{"formula": "F_O defect in a-In-Zn-O (In/Zn = 1/5)", "case": "O site, host d(O–Zn) = 2.02, 2.04, 2.05 Å and d(O–In) = 2.30 Å, EF = E_CBM, μ = ½E(F2) and ½E(O2)", "xc": "DD-PBE0", "remark": "a learned potential made the glass; not checked against measurements; one site in one model", "ΔEf (charge +1) [eV]": -0.71}
{"formula": "amorphous InGaZnO4 of low density (5.24 g/cm³)", "case": "In atom (bonded to 5 O; 3.97 Å from the defect) at an O vacancy holding one H (charge -1; as H on metal; the missing O was bonded to 2 In and 2 Zn; nearest metals Zn at 2.1 Å, In at 2.2 Å, In at 2.3 Å, Zn at 2.3 Å and Ga at 3.4 Å)", "xc": "HSE06 on r2SCAN geometries", "remark": "such values missed their lab check, which had only other elements; a learned potential made the glass; it may ionize in a larger cell; metals trap two of the electrons, and in HSE06 such forms are almost never as stable as charge +1", "nuclear quadrupole interaction constant C_Q(¹¹⁵In) [MHz]": -278}
{"formula": "thermally activated (plasma-free) ALD of CoSi2 on CoSi2(111) with Si termination, exposures in the order Co(CO)3(NO), SiHCl3, H2", "case": "doses: 10 Pa for 2 s then 100 Pa for 10 s then 100 Pa for 10 s, with 5 s purges", "xc": "a mean-field microkinetic model on optB88-vdW//rev-vdW-DF2 (worse than guessing on published processes)", "remark": "this model missed its lab check; the model has no sink for the precursor's carbon, so any that stays limits growth; some by-products' volatility is assumed; no growth of CoSi2, with solid Si3N4 favoured; that may be false, as this functional puts deposition too far uphill", "net Co gain per ALD cycle at a substrate temperature of 100 °C [atoms/nm²]": 0.00, "net Si gain per ALD cycle at a substrate temperature of 100 °C [atoms/nm²]": 0.00}
{"formula": "Ta2C", "sg": "P-3m1, No. 164", "case": "Al diffusion via vacancies, substitutional on the Ta site, paired with V_Ta", "xc": "r2SCAN", "remark": "this method missed its lab check", "activation energy of diffusion at a fixed vacancy concentration [eV]": 2.90}
{"formula": "ZnEt2 adsorbed on hydroxylated anatase TiO2(001), with 4.7 terminal OH per nm²", "case": "molecular adsorption, coverage 0.78 nm⁻²", "xc": "r2SCAN+rVV10", "remark": "not checked against measurements; the real surface's reconstruction is left out", "E_slab+ads − E_slab − E_ads,free [eV]": -0.73}
{"formula": "the aqueous cleavage of the Si-N bond of Si(NH2)3-NHSiH3 (a cluster model of silicon nitride) by H3PO4 with H3O⁺", "case": "3 further explicit waters, etchant at 1 mol/L, its parts already together, associative path", "xc": "ωB97M-V/SMD//B3LYP-D4", "remark": "this method missed its lab check", "Gibbs free energy of the reactant complex relative to the separated reactants at 25 °C [kJ mol⁻¹]": -44.1, "Gibbs energy of activation Δ‡G for TS1 measured from the isolated reactants (formation of the Si-O bond, 25 °C) [kJ mol⁻¹]": -31.8, "relative free energy ΔG of the adduct IM1 at 25 °C (separated reactants taken as zero) [kJ mol⁻¹]": -108.1, "ΔG of TS2 vs. separated reactants (H transfer, 25 °C) [kJ mol⁻¹]": -86.9, "ΔG(IM2) relative to isolated reactants (adduct, T = 25 °C) [kJ mol⁻¹]": -102.2, "ΔG(TS3, Si–O formation) vs. separated reactants at 25 °C [kJ mol⁻¹]": -79.2}
{"formula": "non-crystalline Ga-Zn oxide of metal composition Ga:Zn = 1:5", "case": "11 O atoms (those within 4 Å of the defect) at an O vacancy holding one H (charge +1; as H on metal; the missing O was bonded to 1 Ga and 3 Zn; nearest metals Zn at 1.5 Å, Zn at 2.1 Å, Zn at 2.1 Å, Ga at 2.4 Å and Zn at 3.4 Å)", "xc": "r2SCAN", "remark": "not checked against measurements; a learned potential made the glass; without the cell's charged background, about 0.2 eV higher per unit of positive charge", "average initial-state O 1s core-level binding energy shift relative to the same atoms in the defect-free structure [eV]": 0.14}
{"formula": "(0001) surface of β-Si3N4 with NH2 and NH coverages of 6.0 and 6.0 nm⁻²", "case": "C atom (in C3H7Cl2Si; bonded to 2 H and 2 C) of the adsorbed product of the step N-H* + Si(nPr)Cl3 → N-Si(nPr)Cl2* + HCl, 0.67 nm⁻² coverage", "xc": "r2SCAN+rVV10", "remark": "the product may have lower forms", "shortest C-H bond distance [angstrom]": 1.09, "longest C–H bond [angstrom]": 1.10, "lower end of the C–C bond-length range [angstrom]": 1.52, "longest C-C bond distance [angstrom]": 1.53, "vertical position with respect to the top non-H surface atom prior to adsorption [angstrom]": 2.0}
{"formula": "As on Ga's site with added H near the interface of Al2O3 on As-terminated In0.5Ga0.5As(001)", "case": "in the In0.5Ga0.5As, 8.3 Å away from interface 1 with Al2O3, top (001) face, arsenic termination", "xc": "HSE06", "remark": "one site in one model; the passivant doesn't stay bonded at the defect; not checked against measurements", "binding energy (positive if bound) relative to interstitial H 9.1 Å into the In0.5Ga0.5As (Fermi level at the VBM of In0.5Ga0.5As) [eV]": 0.24, "binding energy (positive if bound) relative to interstitial H 9.1 Å into the In0.5Ga0.5As (Fermi level at mid-gap of In0.5Ga0.5As) [eV]": 0.71, "binding energy (positive if bound) relative to interstitial H 9.1 Å into the In0.5Ga0.5As (Fermi level at the CBM of In0.5Ga0.5As) [eV]": 0.90}
{"formula": "face-centred cubic iridium (111) surface carrying one tantalum adatom per surface cell", "case": "102 Å² surface supercell", "xc": "r2SCAN", "remark": "not checked against measurements", "k∥-conserving fraction of electron reflection": 0.60, "interband reflection probability of electrons": 0.46}
{"formula": "amorphous indium gallium zinc oxide with an atomic ratio of In:Ga:Zn = 4:2:3", "case": "O atom (bonded to 2 In, 1 Ga and 1 Zn; 3.84 Å from the defect) at interstitial H (charge -1; as H on metal; nearest metals In at 1.7 Å, In at 2.1 Å, Zn at 2.9 Å, Ga at 3.0 Å and In at 3.1 Å)", "xc": "LAK on r2SCAN geometries", "remark": "such values missed their lab check; a learned potential made the glass; usually not the lowest form at this charge", "electric quadrupole coupling constant C_Q of the O-17 nucleus [MHz]": 2.43}
{"formula": "uncovered (111) face of copper", "case": "Mo atom (bonded to 5 Cl, and to 3 Cu of the surface) of intact adsorbed MoCl5, 1.14 nm⁻² coverage", "xc": "PBEsol ΔSCF on r2SCAN+rVV10 geometries", "remark": "its lab check passed, but had no case like this; its calibration, in a metal, may not carry over; about the mean of a spin-split line; may include a change of magnetic state; less sure for a transition metal in a compound", "EB(Mo 3d5/2) (EF = 0, calibrated to one experimental line) [eV]": 228.41}
{"formula": "the (42-61) twin boundary in hcp Ru", "xc": "r2SCAN", "minimum Ru-Ru distance [angstrom]": 2.39}
{"formula": "gaseous MoMe(CO)", "case": "name: carbonyl(methyl)molybdenum", "xc": "ωB97X-D3(BJ)", "minimum Mo–C distance between central atom and ligand [angstrom]": 2.153, "longest Mo–C distance from the central atom to a ligand [angstrom]": 2.181, "angle C-Mo-C [°]": 180}
{"formula": "W(001)/o-Hf0.5Zr0.5O2/W(001) capacitor with an excess of 6.0 O/nm²", "case": "Al on Zr's site (3.1 Å into the orthorhombic Hf0.5Zr0.5O2 from the electrode's outer plane that the polarization points towards; nearest its centre are Al at 0.0 Å, O at 1.8 Å and O at 1.8 Å) in a stack", "xc": "PBEsol on r2SCAN geometries", "remark": "atoms' shifts narrowly missed their lab check; one small model of the interface; the stack has a lower, rebuilt form", "initial-state contribution to the defect-induced Zr 3d binding-energy shift ΔEB of an individual atom 3.5 Å from the defect center (algebraically higher of 2 distinct shifts at that distance) [eV]": 0.23, "change in initial-state Zr 3d binding energy caused by the defect at one atom 3.6 Å from its centre [eV]": 0.14, "change in initial-state Hf 4f binding energy caused by the defect at one atom 3.6 Å from its centre [eV]": 0.12}
{"formula": "reaction Rh(EtCp)(CO)2(g) + 41/2 O3(g) → Rh(s) + 9 CO2(g) + 41/2 O2(g) + 9/2 H2O(g)", "xc": "ωB97M(2) with measured sublimation enthalpies", "remark": "the same calculation in ωB97M-V missed its lab check", "298 K reaction enthalpy [eV]": -82.64}
{"formula": "the reaction 11/3 WSi2(s) + W(C6H6)2(g) → 22/3 SiC(s) + 14/3 WC(s) + 6 H2(g)", "xc": "RPBE//rev-vdW-DF2", "remark": "this method missed its lab check, putting depositions too far uphill", "reaction energy without zero-point or thermal corrections [eV]": -1.86, "Gibbs reaction energy at 200 °C, all gases at 1 bar each [eV]": -5.52, "Gibbs reaction energy at 300 °C, all gases at 1 bar each [eV]": -6.00, "Gibbs reaction energy at 400 °C, all gases at 1 bar each [eV]": -6.48}
{"formula": "free pair of neutral tin atoms", "case": "lowest electronic state found, classical scattering by the repulsive part of the potential, Sn striking Sn at rest, by laboratory energy", "xc": "scalar-relativistic r2SCAN", "remark": "not checked against measurements", "nuclear contribution to the stopping cross section at 200 eV [eV Å²]": 543, "nuclear contribution to the stopping cross section at 600 eV [eV Å²]": 1080, "nuclear contribution to the stopping cross section at 2000 eV [eV Å²]": 2050, "nuclear contribution to the stopping cross section at 6000 eV [eV Å²]": 3330}
{"formula": "ZrF4(100) in the β phase", "case": "reaction Zr(CH3)4* → Zr vacancy + Zr(CH3)4(g) at a top Zr atom (originally bonded to 6 F), surface unit cell of 1.54 nm²", "xc": "r2SCAN+rVV10", "remark": "not checked against measurements", "etch product desorption energy [eV]": 2.17}
{"formula": "AlN(0001) with 75% of the surface Al atoms bearing NH2 and 25% bearing NH3", "case": "aniline adsorbed, 1.00 nm² surface unit cell", "xc": "transition-state theory on rev-vdW-DF2//r2SCAN+rVV10", "remark": "not checked against measurements; the polar slab has an unscreened field", "Arrhenius activation energy for molecular desorption (250 °C) [eV]": 0.45, "log10 k_des (k_des in s⁻¹) for desorption of the intact molecule at 150 °C": 11.2, "log10 k_des (k_des in s⁻¹) for desorption of the intact molecule at 250 °C": 12.3, "log10 k_des (k_des in s⁻¹) for desorption of the intact molecule at 350 °C": 13.0}
{"formula": "stack of MoS2, WS2 and WS2 (bottom to top) in AbA BcB AbA stacking", "case": "stacking written from the bottom layer up, anion sites capitalized, lattice mismatch fully accommodated by strain", "xc": "rev-vdW-DF2 with spin-orbit coupling", "remark": "not checked against measurements", "valence band maximum at the Γ point with respect to the top-surface vacuum level [eV]": -5.400, "proportion of the valence-band-edge state localised in layer 1 from the bottom [%]": 15, "proportion of the valence-band-edge state localised in layer 2 from the bottom [%]": 63, "proportion of the valence-band-edge state localised in layer 3 from the bottom [%]": 22, "conduction band minimum at K relative to the top vacuum level [eV]": -4.402, "wavefunction weight on layer 1 from the bottom at the conduction band edge Ec [%]": 100}
{"formula": "HfSn2", "sg": "P6222, No. 180", "case": "r²SCAN geometry", "xc": "r2SCAN + Boltzmann transport with a constant mean free path", "remark": "this method missed its lab check; the mean Hall coefficient's sign depends on the scattering that is assumed; the bands' parts of the mean Hall coefficient nearly cancel, so unequal scattering could change even its sign", "initial slope dρ_H/dB of the ordinary Hall resistivity for B ∥ a at 295 K (negative if electron-like) [×10⁻¹⁰ m³/C]": 0.992, "low-field ordinary RH (295 K, H ∥ c) [×10⁻¹⁰ m³/C]": 0.982, "low-field ordinary Hall constant at 295 K, averaged over field directions (positive if hole-like) [×10⁻¹⁰ m³/C]": 0.989}
{"formula": "C2H4(ads) → CH2CH(ads) + H(ads) on TiSi(210) (Si termination, b < c < a setting)", "xc": "harmonic transition-state theory on rev-vdW-DF2", "remark": "this method missed its lab check on barriers", "log10 kf(200 °C) in s⁻¹": 5.2, "log10 kf(300 °C) in s⁻¹": 6.6, "log10 kf(400 °C) in s⁻¹": 7.5, "300 °C reverse rate constant per site at unit coverages, log10(k/s⁻¹)": 4.5, "log₁₀ of the surface reaction probability per collision from the gas phase at 300 °C": -3.5}
{"formula": "P21/c phase of Hf0.25Zr0.75O2", "case": "zero external stress, random alloy modelled by one Zr24Hf8O64 SQS", "xc": "r2SCAN", "pseudocubic lattice parameter, shortest axis [angstrom]": 5.146, "intermediate pseudocubic lattice parameter [angstrom]": 5.210, "longest pseudocubic lattice parameter [angstrom]": 5.326}
{"formula": "diffusion of the Ti vacancy along the (101) twin boundary in C54 TiSi2", "case": "with a the shortest axis and c the longest", "xc": "RPBE", "remark": "not checked against measurements", "migration energy along [010] [eV]": 4.12, "migration energy along [-101] [eV]": 2.95, "excess migration barrier over bulk for the easiest direction [eV]": -0.62, "migration barrier in the easiest direction minus the bulk's, plus the segregation energy [eV]": -1.17}
{"formula": "aqueous conversion of [Fe(C2H7NO)(H2O)4]²⁺ (octahedral, quintet, ligand bound by 1 alcohol OH and 1 amine N, protonated at coordinated alcohol O) to [Fe(C2H7NO)(H2O)5]²⁺ (octahedral, quintet, ligand bound by 1 alcohol OH, protonated at coordinated alcohol O)", "case": "balanced by liquid water; ligand, in any protonation state: ethanolamine", "xc": "ωB97M-V/SMD//B3LYP-D4 with no outer waters", "remark": "not checked against measurements", "standard ΔG at 25 °C [kJ mol⁻¹]": 24.9}
{"formula": "zinc-blende SiGe", "case": "F_i-Va_Ge associate, chemically ordered alloy, total spin moment of 0 μ_B in the +1 charge state and 1 μ_B in the 0 charge state", "xc": "HSE06", "remark": "the same atoms are lower as another defect; one charge is never the lowest (negative U)", "transition level ε(+1/0) measured from the VBM [eV]": 0.13, "transition level ε(+1/0) measured down from the CBM [eV]": 0.96}
{"formula": "amorphous indium gallium zinc oxide with an atomic ratio of In:Ga:Zn = 1:1:2", "case": "Zn atom (bonded to 5 O; 3.58 Å from the defect) at an O vacancy (charge 0; the missing O was bonded to 2 In and 2 Zn; nearest metals Zn at 1.7 Å, In at 1.7 Å, In at 2.3 Å, Zn at 3.0 Å and Ga at 3.5 Å)", "xc": "r2SCAN", "remark": "such values missed their lab check; a learned potential made the glass; the structure isn't a minimum in HSE06", "nuclear quadrupole coupling constant C_Q of ⁶⁷Zn [MHz]": -28.1, "EFG asymmetry parameter η": 0.55}
{"formula": "TiN(553) surface", "sg": "Fm-3m, No. 225", "case": "miscut from nitrogen-terminated (111), not reconstructed, second most favorable edge in PBEsol at the middle of the chemical potential range, most undercoordinated atom N with 2 neighbors, 0.33 N atoms per period above the bulk-plus-terrace count", "experimental value": "TiN (Fm-3m): work function 4.7 eV", "xc": "RPBE on rescaled PBEsol geometries", "remark": "not checked against measurements", "E_vac − EF [eV]": 7.01}
{"formula": "O vacancy near the amorphous SiO2/amorphous InGaZnO4 interface (model 2)", "case": "1.2 Å into the amorphous InGaZnO4 from interface 1, total charge +2, reaction: H in the O vacancy + H on a nearby anion → the vacancy + H2", "xc": "r2SCAN + transition-state theory with a kT/h prefactor", "remark": "one path at one site in one model; the reactants have a lower arrangement; not checked against measurements", "order of magnitude, log10(k/s⁻¹), of the forward rate with zero-point vibrational energy correction at 125 °C": 2.8, "order of magnitude, log10(k/s⁻¹), of the forward rate with zero-point vibrational energy correction at 400 °C": 7.2}
{"formula": "tetragonal (P42/nmc) ZrO2 with La on 12.5% of the cation sites and compensating vacancies on 3.12% of the O sites, with the dopants filling adjacent cation planes in turn, normal to the polar phase's a axis", "case": "no applied stress or strain, modeled with a Zr28La4O62 cell", "xc": "r2SCAN+rVV10", "remark": "not checked against measurements; the tetragonal cell is distorted, and is tetragonal only on average; the cell is held, and may deform if free", "one third of the trace of the optical dielectric tensor": 4.97}
{"formula": "free-standing rutile (P42/mnm) GeO2(001) slab with 3 cation layers", "case": "symmetry-restricted, without adsorbates", "xc": "r2SCAN+rVV10", "remark": "not checked against measurements; keeps its phase only while its symmetry is held", "σ_surf along the 4.40 Å cell vector (tension-positive convention) [N/m]": 4.14, "surface stress perpendicular to the 4.40 Å cell edge (tensile positive) [N/m]": 4.13, "magnitude of the surface shear stress along the 4.40 Å cell edge [N/m]": 4.51}